{"formula": "B4Cr4FeMn", "sg": "P4/m", "case": "+1.5% uniaxial strain along [001]", "xc": "LDA", "DOS within ~0.2 eV of EF [states/eV per atom]": 0.873, "spin polarisation in the vicinity of the Fermi level [%]": -2.59, "maximum site-projected spin moment [Bohr magnetons]": 1.401}